Calculated properties

Crystal  Symmetry  Functional  Theoretical TB-mBJ direct–fundamental bandgap difference ΔEg [eV]
YNaO2  R-3m  mBJ  0.27
Sr2BiInO6  R-3  mBJ  0.00
BaHgO2  R-3m  mBJ  0.31
WSeBr  F-43m  mBJ  0.00